{"formula": "AgBS2", "sg": "P21", "xc": "DFT-PBEsol", "minimum optical phonon frequency ω_min at the Γ point (imaginary modes negative) [cm-1]": 50.92}
{"formula": "trigonal Co2 Ni1 Ru3(11-20) slab", "sg": "P3m1", "case": "7.9 Å thick", "xc": "DFT-HSE06", "near-Fermi-level density of states (DOS, window half-width ≈ 0.2 eV) [states/eV per atom]": 0.402, "DOS spin polarization near E_F [%]": 0.02, "maximum local spin moment [μ_B]": 2.192}
{"formula": "orthorhombic O5 Ta2", "sg": "Cmmm", "case": "S_O (site 3 of 3), 1-in-30 replacement", "xc": "DFT-HSE06", "ΔE_sub [eV]": 4.15}
{"formula": "Bi2Sb2S3Te3", "case": "neutral Bi-on-Te antisite (next to 2 Bi and 1 Sb) in a sheet, 20-atom cell", "xc": "LAK", "remark": "doubtful: the moment doesn't fit the electron count, so bands are partly filled on this k-mesh", "total magnetization of the cell [μ_B]": 0.778, "maximum local spin moment [μ_B]": 0.123}
{"formula": "hexagonal Al3 Ir1 Ti2", "sg": "P63/mmc", "case": "Ru_Ir, 1-in-6 replacement", "xc": "DFT-PBEsol", "near-Fermi-level density of states (DOS, window half-width ≈ 0.4 eV) [states/eV per atom]": 0.930, "DOS spin polarization near E_F [%]": 1.17, "total magnetization of the cell [μ_B]": 6.29, "maximum local spin moment [μ_B]": 0.424}
{"formula": "orthorhombic Cr1 Os5 V6", "sg": "Immm", "xc": "PET-OMat-S (machine-learned potential)", "cell volume per atom [Å³/atom]": 13.6}
{"formula": "Pb2SnSe2Te", "sg": "P3m1", "case": "neutral Se-on-Te antisite, 24-atom cell, from the pure elements", "xc": "SevenNet-0 (machine-learned potential)", "E_f [eV]": -0.20}
{"formula": "tetragonal Ca2 N2 Rh1", "sg": "I4/mmm", "xc": "SCAN", "near-Fermi-level density of states (DOS, window half-width ≈ 0.2 eV) [states/eV per atom]": 0.675}
{"formula": "tetragonal Ge2 Pd1 Y1 Zn1", "sg": "I-4m2", "case": "Sb_Ge, 1-in-10 replacement", "xc": "DFT-r2SCAN", "a-axis length [Å]": 4.136, "lattice parameter c [Å]": 10.77, "average distance from the dopant site to its 5 nearest neighbors [Å]": 2.686, "relative change in volume per atom [%]": 2.495}
{"formula": "orthorhombic Au2 Bi1 Sn1(100) slab", "sg": "Pmmn", "case": "8.8 Å thick", "xc": "v2-sregTM", "vacuum work function [eV]": 4.35}
{"formula": "rhombohedral I6 Li2 Te1", "sg": "R-3", "xc": "rVV10", "ΔH_f [eV atom⁻¹]": -0.98}
{"formula": "K2PbSSe", "sg": "P21/m", "case": "(010) surface, 10.8 Å film", "xc": "optB88-vdW", "ionization potential [eV]": 3.87}
{"formula": "tetragonal Fe2 Lu1 Si2(100) slab", "sg": "I4/mmm", "case": "3.9 Å thick", "xc": "HSE12s", "remark": "doubtful", "vacuum work function [eV]": 4.45}
{"formula": "hexagonal Fe1 Pt2", "sg": "P63/mmc", "xc": "DFT-r2SCAN", "total magnetic moment per atom [μB per atom]": 1.35}
{"formula": "Nb2AlC MAX phase", "case": "Cd_Al, with 25% cadmium", "xc": "DFT-PBEsol", "near-Fermi-level density of states (DOS, window half-width ≈ 0.4 eV) [states/eV per atom]": 0.406}
{"formula": "MnAsS4", "sg": "C2/m", "xc": "DFT (LDA)", "near-Fermi-level density of states (DOS, window half-width ≈ 0.4 eV) [states/eV per atom]": 0.314, "DOS spin polarization near E_F [%]": -47.76, "maximum local spin moment [μ_B]": 2.342}